formula  case  functional  remark  transition level above valence band of In0.5Ga0.5As (+1/0) [eV]  transition level above valence band of In0.5Ga0.5As (0/-1) [eV]
V_As near the Al2O3/In0.5Ga0.5As(110) interface  3.1 Å into the In0.5Ga0.5As from interface 1, the upper (110) face of In0.5Ga0.5As against Al2O3, site bonded to 2 Ga + 2 In  HISS  one site in one model; includes a wider rearrangement of the stack; not converged with the cell's size; the same calculation in HSE06 missed its lab check  0.66  0.71